Computed values

When the CaZrIr2 (110) surface (P4/mmm) (film thickness 6.8 Å) is calculated with hybrid DFT (HSE06) (remark: doubtful: it includes the strain energy of another functional's geometry), the surface energy σ is 1.70 J/m^2.
We ran DFT (PBEsol) on the (010) surface of AgIn2SbTe2 (Cmc21) (11.8 Å film) and found that its surface energy σ is 0.24 J/m^2.